First-principles data

HSE06 hybrid DFT run on interstitial O near the interface of amorphous HfO2 on amorphous Al2O3, 1.5 Å into the amorphous Al2O3 from interface 1, bonded to 2 O at charge +2, bonded to 2 Al + 1 Hf at charge -2 (remark: one site in one model; a metastable level; not converged with the cell's size; this method missed its lab check) finished: thermodynamic charge-state transition energy (0/-1) measured from the valence band top of amorphous HfO2 = 2.76 eV, thermodynamic transition level (0/-1), energy below the conduction band minimum of amorphous HfO2 = 2.79 eV, thermodynamic charge-state transition energy (0/-1) measured from the valence band top of amorphous Al2O3 = 2.85 eV, thermodynamic transition level (0/-1), energy below the conduction band minimum of amorphous Al2O3 = 2.59 eV, thermodynamic charge-state transition energy (-1/-2) measured from the valence band top of amorphous HfO2 = 1.26 eV, thermodynamic transition level (-1/-2), energy below the conduction band minimum of amorphous HfO2 = 4.30 eV
TASK run on near-interfacial V_O defect with one H atom added, a-HfO2 on a-SiO2, 2.0 Å into the a-HfO2 from interface 1 (remark: one site in one model; one charge is only metastable; the glass itself may hold the carrier; the passivant doesn't stay bonded at the defect; a nearby site is lower; a lower state of another sort isn't counted; the same calculation in HSE06 missed its lab check) finished: thermodynamic charge-state transition energy (+2/+1) measured from the valence band top of amorphous HfO2 = -0.03 eV